Calculated properties

Mg-substituted wurtzite ZnO (41.7% cation-site substitution), σ = 0, single SQS configuration, Zn28Mg20O48
functional: HSE06 on r2SCAN+rVV10 geometries
remark: this method missed its lab check
calculated electronic band gap (counting any defect levels): 3.51 eV

isolated neutral He–Al atom pair, spin treatment: unrestricted, state: lowest found
functional: scalar-relativistic r2SCAN
N↑ − N↓ at 0.05 Å separation: 3
N↑ − N↓ at 0.07 Å separation: 3
N↑ − N↓ at 0.1 Å separation: 3
N↑ − N↓ at 0.125 Å separation: 3
N↑ − N↓ at 0.15 Å separation: 3
N↑ − N↓ at 0.2 Å separation: 3

Lu vacancy defect on the CrB-type LuSi(001) surface terminated by both Lu and Si atoms, ideal bulk termination
functional: RPBE
remark: the same calculation in r2SCAN missed its lab check on pure metals' adatoms; this ideal face wouldn't be stable in equilibrium
migration barrier along [100]: 1.59 eV
diffusion activation energy parallel to [100], including the defect formation energy, for the stoichiometric crystal at 300 °C: 2.44 eV

Ga2O3 with an amorphous structure, Ga atom (bonded to 4 O; 2.68 Å from the defect) at interstitial H (charge -1; as H on metal; nearest metals Ga at 1.5 Å, Ga at 2.7 Å, Ga at 2.9 Å, Ga at 3.1 Å and Ga at 3.4 Å)
functional: LAK on r2SCAN geometries
remark: such values missed their lab check; a learned potential made the glass; usually not the lowest form at this charge
⁷¹Ga C_Q: 22.7 MHz

a-Al2O3 (7.2 OH/nm²), reaction [CH3S]* + MoCl5 → Cl* + [CH3S]MoCl4 at a full inhibitor layer of methanethiol (bound by MeSH + OH* → CH3S* + H2O; 4.5 per nm²), 10 Pa gas pressure, 1.11 nm² cell
functional: transition-state theory on HSE06-D3(BJ)//r2SCAN+rVV10
remark: not checked against measurements; from a constrained structure, not a true saddle; one patch of a glass that a learned potential made; the adsorbed product is only the whole precursor, with a bridging ligand; the products lie above the transition state; the slab has a lower form; with estimated vibrations
log10 of the net rate per site in s⁻¹ at 250 °C, for this reaction in the absence of competing ones: 4.1
log10 of the net rate per site in s⁻¹ at 400 °C, for this reaction in the absence of competing ones: 4.1
log10 of the net rate per site in s⁻¹ at 550 °C, for this reaction in the absence of competing ones: 4.0

Ru_3/TiN(100) (clean surface), best structure from the search, no reaction with the substrate
functional: RPBE
remark: the same calculation in r2SCAN+rVV10 missed its lab check
energy per atom to break the cluster up completely into isolated adatoms on the surface: 0.70 eV
dissociation energy for loss of one atom as an isolated adatom: 1.18 eV
energy per atom relative to the bulk metal: 2.13 eV
binding energy per atom relative to free atoms (positive = bound): 3.85 eV

clean (110) surface of NiAl, surface Ni atom (bonded to 6 Al and 4 Ni, and to Br of the adsorbate; 0.2 Å below the adsorbate-free surface's top heavy atom; one of 2 alike) beside reacted SiBr4 (split into Br3Si (on Al and Ni) and Br (on Al and Ni)), surface coverage 1.08 nm⁻²
functional: RPBE ΔSCF on r2SCAN+rVV10 geometries
remark: its lab check passed, but had no case like this; other products may be lower
Ni 2p3/2 core-level binding energy (CLBE, Fermi-level reference, aligned to one measured peak): 852.52 eV
Ni 2p3/2 relative binding energy (substrate line set to zero): -0.35 eV

(001)-oriented anatase TiO2/SnO2 superlattice, repeating sequence of 2 then 2 cation planes, unstressed cell
functional: LDA
remark: not checked against measurements
energy relative to 0.5 anatase TiO2 + 0.5 rutile SnO2: 219.0 meV per formula unit